Simulation summary

crystal  space group  case  functional  zero-frequency electronic refractive index n(0) within DMFT
rhombohedral Mn$_{2}$NiHgO$_{6}$  R$\bar{3}$  double counting: following, bands: r2scan, kelvin: 600, wavelength: 633  r²SCAN+DMFT at 600 K with no U on the anions, paramagnetic, at long wavelengths  2.71